Calculated properties

[optB88-vdW//rev-vdW-DF2] surface reaction C2H5_ads → C2H4_ads + H_ads on Ti5Si3(0001), Si/Ti termination (remark: the same calculation in rev-vdW-DF2 missed its lab check; the program warned about an electronic state; the barrier may be too low, as DFT didn't follow the whole path): E_a from the adsorbed reactant = 0.88 eV
[r²SCAN+rVV10//rev-vdW-DF2] *CH3CHCH2 → *CH3CHCH + *H on t-MoSi2(112) (tetragonal phase, Si-terminated) (remark: the same calculation in rev-vdW-DF2 missed its lab check; the surface itself rearranges): E_a from the adsorbed reactant = 1.28 eV, transition-state energy relative to the gas-phase reactant = -0.17 eV
[rev-vdW-DF2] reaction Al(C2H5)(acac)* → Al(acac)* + C2H5* on Al/Ir-terminated IrAl(110), acac: acetylacetonate (remark: this method missed its lab check): E_a from the adsorbed reactant = 0.84 eV
[r²SCAN+rVV10//rev-vdW-DF2] CH2CH_ads → C2H2_ads + H_ads on silicon-terminated Mo3Si(110) (remark: the same calculation in rev-vdW-DF2 missed its lab check): E_a from the adsorbed reactant = 0.77 eV